Calculated properties

tetragonal FeNiPd (I4mm) by r²SCAN (remark: metallic, and in good metals electrons carry most of the heat) => K/μ 2.81, compressional wave velocity 5.34 km/s, S-wave velocity V_S 2.62 km/s, mean sound speed 2.95 km/s, Debye temperature 377 K, minimum lattice thermal conductivity κ_min 1.1 W/(m·K)
cubic Sc2InS4 (Fd-3m) by r²SCAN => L* 45, redness (a*) 1, b* (CIELAB color) -15, C* (CIELAB color) 15
Y3Zn4Ge4 (Immm) by r²SCAN => reflectance at 450 nm 49 %, reflectance at 550 nm 48 %, reflectance at 633 nm 52 %, reflectance at 650 nm 53 %
rhombohedral Sc3N2 (R-3m) by HSE06 => maximum absolute local magnetic moment on Sc (atomic-sphere integration) 0.11 Bohr magnetons
tetragonal Sc4FeGa3 (P4/mmm) by r²SCAN => closest Sc–Fe contact distance 2.77 angstrom, closest Sc–Ga contact distance 2.88 angstrom
monoclinic KMnCmWO6 (P21) by r²SCAN+U shifted to the HSE06 gap => RI (long-wavelength limit) 2.17, electronic contribution to the dielectric constant 4.70, index of refraction n for 589 nm light 2.25, double refraction at long wavelengths 0.064, birefringence (λ = 589 nm) 0.091, Abbe number 18
monoclinic Sr12As5N2 (C2/m) by r²SCAN+rVV10 => closest Sr–N contact distance 2.60 angstrom, closest Sr–As contact distance 3.12 angstrom
orthorhombic lanthanum rhodate by r²SCAN shifted to the HSE06 gap => refractive index n_a at 589 nm 3.20, n (E ∥ b, λ = 589 nm) 3.07, n_c(589 nm) 3.12
tetragonal V4MoAl (P4/mmm) by r²SCAN => total magnetic moment per atom 0.00 μB/atom
Y6SnAs2Te3 (C2/m) by r²SCAN+rVV10 => Y 4d electron count per atom (filled states) 2.0, Sn 5s electron count per atom (filled states) 1.3, Sn 5s-band center vs. E_F (occupied states) -7.56 eV, Sn 5p electron count per atom (filled states) 3.2, Sn 5p-band center vs. E_F (occupied states) -1.83 eV, As 4s electron count per atom (filled states) 1.5
monoclinic ScAu5 (C2/m) by r²SCAN => volume-normalised absorption cross-section of a small spherical particle in water over 400–700 nm 17 μm²/μm³, volume-normalised absorption cross-section of a small spherical particle in water over 700–1350 nm 5.3 μm²/μm³
cubic RuAl12 (Im-3) by r²SCAN => principal EFG component V_zz at the Ru site 0.00 ×10²¹ V/m², principal EFG component V_zz at the Al site 1.19 ×10²¹ V/m², quadrupole asymmetry parameter for aluminum 0.44, magnitude of C_Q(Al) 4.23 MHz, highest zero-field quadrupole resonance frequency of the Al nuclei 1.23 MHz
rhombohedral CaMg3Br8 (R-3m) by r²SCAN+rVV10 => electron mass m* in the basal (ab) plane 0.30 m₀, c-axis electron effective mass 0.38 m₀
KEu2TaO6 (C2/m) by r²SCAN => mean Bader basin volume V_Bader of K 17.3 Å^3, mean Bader basin volume V_Bader of Eu 15.2 Å^3, mean Bader basin volume V_Bader of Ta 10.5 Å^3, mean Bader basin volume V_Bader of O 14.6 Å^3
EuAgTiO4 (Pbcm) by r²SCAN => imaginary part of the dielectric constant due to interband transitions at 0.5 eV 2.2, imaginary part of the dielectric constant due to interband transitions at 0.75 eV 2.6, imaginary part of the dielectric constant due to interband transitions at 1 eV 1.1, imaginary part of the dielectric constant due to interband transitions at 1.25 eV 1.1, imaginary part of the dielectric constant due to interband transitions at 1.5 eV 0.96, imaginary part of the dielectric constant due to interband transitions at 2 eV 0.89
cubic HfNbV4 (F-43m) by r²SCAN => ΔE_f 0.00 eV atom⁻¹